compound & symmetry & system & theory & result \\
\hline
intermetallic ZrFeRhGa & F$\bar{4}$3m & at 6 GPa & PBEsol & density of states within about 0.2 eV of the Fermi level 0.147 states/eV per atom \\
VF2Cl2 & P2/c & at 3 GPa & optB88-vdW+SOC & density of states within about 0.2 eV of the Fermi level 0.658 states/eV per atom; largest spin moment on one atom 1.023 μB; largest orbital moment on one atom, in size 0.054 μB \\
intermetallic MnIrCoPb & F$\bar{4}$3m & at 12 GPa & LAK & density of states within about 0.2 eV of the Fermi level 0.328 states/eV per atom; mean Fermi velocity 6.431 10⁵ m/s; spin polarisation near the Fermi level 24.09 %; largest spin moment on one atom 3.785 μB \\
Sb$_{3}$Ga$_{2}$PAs$_{4}$ & Imm2 & - & r²SCAN & density of states within about 0.2 eV of the Fermi level 0.279 states/eV per atom \\
Be$_{2}$SnGeBi$_{2}$As$_{2}$ & C2 & - & r²SCAN & density of states within about 0.2 eV of the Fermi level 0.021 states/eV per atom \\
CdY4Zn2Al & R-3m & - & HISS & density of states within about 0.2 eV of the Fermi level 0.523 states/eV per atom \\
ordered Ti$_{0.25}$Hf$_{0.25}$Zr$_{0.5}$ & Cmmm & - & BLYP & density of states within about 0.2 eV of the Fermi level 1.540 states/eV per atom; mean Fermi velocity 4.143 10⁵ m/s \\
hafnium zinc nitride (Hf$_{2}$ZnN) & Cmcm & - & mBEEF & density of states within about 0.2 eV of the Fermi level 0.395 states/eV per atom \\
barium strontium copper oxide (BaSrCu$_{3}$O$_{5}$) & Amm2 & biaxial ε$_{∥}$ = -2%, (001) plane & PBEsol & density of states within about 0.2 eV of the Fermi level 0.321 states/eV per atom; energy relative to the unstrained cell 5.652 meV/atom; mean in-plane stress, positive in tension -3.276 GPa \\
Au3CuAg2 & C2/m & +3% uniaxial strain along [010], other dimensions held & PBEsol+D3(BJ) & density of states within about 0.2 eV of the Fermi level 0.283 states/eV per atom \\
intermetallic ScAuAg & I4mm & uniaxial ε_[110] = +2%, ε$_{⊥}$ = 0 & r2SCAN+SOC & density of states within about 0.2 eV of the Fermi level 0.359 states/eV per atom; mean Fermi velocity 5.570 10⁵ m/s; energy relative to the unstrained cell 4.690 meV/atom; uniaxial stress, positive in tension 3.989 GPa \\
CaIr2SiGe & I4mm & +1% biaxial strain in the (100) plane & MS1 & density of states within about 0.2 eV of the Fermi level 0.263 states/eV per atom; energy relative to the unstrained cell 2.840 meV/atom; mean in-plane stress, positive in tension 2.595 GPa \\
intermetallic AuAgIn$_{3}$Sn & Pmm2 & at 1.5 GPa & PBEsol & density of states within about 0.2 eV of the Fermi level 0.359 states/eV per atom \\
intermetallic Fe$_{2}$CuAl$_{3}$ & P4/mmm & [110] axis strained uniaxially by +1.5% & WC & density of states within about 0.2 eV of the Fermi level 0.813 states/eV per atom; spin polarisation near the Fermi level -17.83 %; largest spin moment on one atom 0.111 μB \\
intermetallic PtAg$_{3}$ & Pm$\bar{3}$m & +2% biaxial strain in (111), no Poisson relaxation & r2SCAN+SOC & density of states within about 0.2 eV of the Fermi level 0.303 states/eV per atom; mean Fermi velocity 8.940 10⁵ m/s; energy relative to the unstrained cell 11.88 meV/atom; mean in-plane stress, positive in tension 5.381 GPa \\
intermetallic TaMoCo$_{4}$ & F$\bar{4}$3m & fixed HfMoCo$_{4}$ cell & r2SCAN+rVV10 & density of states within about 0.2 eV of the Fermi level 0.872 states/eV per atom; spin polarisation near the Fermi level -0.21 %; largest spin moment on one atom 1.734 μB \\